Simulation summary

- Ru/Ir(110) (single adatom): RPBE (remark: the same calculation in r2SCAN+rVV10 missed its lab check on metal adatoms; functionals disagree on its spin) adsorption energy referenced to the isolated gas-phase atom (negative if bound) -5.361 eV